First-principles data

According to GGA-PBEsol, B20 nickel monosilicide(110) surface [P213] (9.5 Å thick) has a surface energy of 1.27 J/m².
According to GGA-PBEsol, WMo(010) surface [Pmm2] (11.1 Å thick) has a surface energy of 3.36 J/m².